First-principles data

## low quartz (SiO₂), F_O–C_Si center, charge 0, spin 1/2, about C1 symmetry, nucleus: Si with 4 O at 1.61 to 1.64 Å, 2.67 Å from the atom with the most spin
hybrid DFT (HSE06) results
remark: the isotropic part lacks core polarization
smallest-magnitude principal value of the ²⁹Si hyperfine tensor: -14.1 MHz
intermediate-magnitude principal value of the ²⁹Si hyperfine tensor: -14.3 MHz
silicon-29 hyperfine interaction along the principal axis of strongest coupling: -20.3 MHz

## Si, Fᵢ–Zn_Si center, charge +1, spin 1, about Cs symmetry, nucleus: Si with 4 Si at 2.34 to 2.36 Å, 6.81 Å from the atom with the most spin, mean of 2 alike
hybrid DFT (HSE06) results
remark: the ground state is unsure; not fully relaxed; sensitive to the k-mesh; the isotropic part lacks core polarization
smallest-magnitude principal value of the ²⁹Si hyperfine tensor: -3.52 MHz
intermediate-magnitude principal value of the ²⁹Si hyperfine tensor: -3.84 MHz
silicon-29 hyperfine interaction along the principal axis of strongest coupling: -12.1 MHz

## beta-Si₃N₄, Feᵢ, charge -2, spin 1, about Cs symmetry, nucleus: Si with 4 N at 1.79 to 1.89 Å and 1 Fe at 2.29 Å, 2.29 Å from the atom with the most spin, mean of 2 alike
hybrid DFT (HSE06) results
remark: the isotropic part lacks core polarization
smallest-magnitude principal value of the ²⁹Si hyperfine tensor: 62.3 MHz
intermediate-magnitude principal value of the ²⁹Si hyperfine tensor: 67.3 MHz
silicon-29 hyperfine interaction along the principal axis of strongest coupling: 72.6 MHz

## 4H-SiC (P63mc), interstitial O next to interstitial O, 4H polytype, charge +1, spin 1/2, about Cs symmetry, nucleus: Si with 2 O at 1.58 to 1.70 Å and 2 C at 1.78 Å, 2.61 Å from the atom with the most spin
hybrid DFT (HSE06) results
remark: this charge is never the stable one; the isotropic part lacks core polarization
smallest-magnitude principal value of the ²⁹Si hyperfine tensor: -13.1 MHz
intermediate-magnitude principal value of the ²⁹Si hyperfine tensor: -14.3 MHz
silicon-29 hyperfine interaction along the principal axis of strongest coupling: -29.4 MHz